First-principles data

InGaZnO4 with an amorphous structure, In atom (with a share of the trapped electrons; neighbours O at 2.10, 2.12, 2.18 and 2.34 Å; nearest metal In at 2.93 Å; 1.58 Å from the defect) at an O vacancy holding one H (charge -1; as H on metal; the missing O was bonded to 2 In, 1 Ga and 1 Zn; nearest metals In at 1.6 Å, In at 2.0 Å, Zn at 2.2 Å, Ga at 3.3 Å and Ga at 3.4 Å); r²SCAN ΔSCF (remark: not checked against measurements; a learned potential made the glass; metals trap two of the electrons, and in HSE06 such forms are almost never as stable as charge +1; without the cell's charged background, about 0.2 eV higher per unit of positive charge); In 3d binding energy relative to the average for indium in the defect-free film: -0.45 eV
amorphous indium gallium zinc oxide with an atomic ratio of In:Ga:Zn = 1:2:1, In atom (with a share of the trapped electrons; neighbours O at 2.07, 2.11, 2.20, 2.23 and 2.32 Å; nearest metal In at 2.76 Å; 2.04 Å from the defect) at an O vacancy (charge 0; the missing O was bonded to 3 In; nearest metals In at 1.8 Å, In at 2.0 Å, In at 2.6 Å, Ga at 3.4 Å and Ga at 4.0 Å); LAK ΔSCF on r²SCAN geometries (remark: not checked against measurements; a learned potential made the glass; includes a lasting rearrangement of the glass); In 3d binding energy relative to the average for indium in the defect-free film: -1.00 eV
amorphous indium gallium zinc oxide with an atomic ratio of In:Ga:Zn = 5:1:3, In atom (neighbours O at 2.13, 2.23, 2.24, 2.25, 2.26 and 2.29 Å; nearest metal Ga at 3.34 Å; 2.57 Å from the defect) at interstitial H (charge +1; as a hydroxyl; nearest metals In at 2.6 Å, Zn at 2.6 Å, In at 2.6 Å, In at 2.6 Å and In at 2.7 Å); LAK ΔSCF on r²SCAN geometries (remark: not checked against measurements; a learned potential made the glass; without the cell's charged background, about 0.2 eV higher per unit of positive charge); In 3d binding energy relative to the average for indium in the defect-free film: 0.32 eV
amorphous indium gallium zinc oxide with an atomic ratio of In:Ga:Zn = 2:1:1, In atom (neighbours O at 2.10, 2.11, 2.16, 2.17 and 2.22 Å; nearest metal In at 3.15 Å; 2.14 Å from the defect) at an O vacancy (charge +2; the missing O was bonded to 4 In; nearest metals In at 2.1 Å, In at 2.5 Å, In at 2.6 Å, In at 2.7 Å and Zn at 3.6 Å); HSE06 ΔSCF on r²SCAN geometries (remark: not checked against measurements; a learned potential made the glass; without the cell's charged background, about 0.2 eV higher per unit of positive charge); In 3d binding energy relative to the average for indium in the defect-free film: 0.57 eV